Simulation summary

With Boltzmann equation in r2SCAN, with Ta's mass set to 31, we obtain for Mg₂TaN₃ (magnesium tantalum nitride) (Cmc2₁) (temperature: 300, mass of: Ta, mass: 31.0) a mean lattice thermal conductivity at 300 K by the Boltzmann equation in r2SCAN, with one element's mass changed of 50.97 W/(m K), a lattice thermal conductivity in its best direction at 300 K by the Boltzmann equation in r2SCAN, with one element's mass changed of 59.12 W/(m K), a lattice thermal conductivity in its worst direction at 300 K by the Boltzmann equation in r2SCAN, with one element's mass changed of 44.81 W/(m K), a ratio of the best direction's lattice thermal conductivity to the worst's at 300 K by the Boltzmann equation in r2SCAN, with one element's mass changed of 1.32, a mean lattice thermal conductivity with one isotope of each element at 300 K by the Boltzmann equation in r2SCAN, with one element's mass changed of 54.32 W/(m K) and a mean width of the phonons, as a share of their frequency, at 300 K by the Boltzmann equation in r2SCAN, with one element's mass changed of 0.54 %.
With r2SCAN, we obtain for ordered ZnSe₀.₇₅S₀.₂₅ (R3m) a bulk modulus of 68 GPa.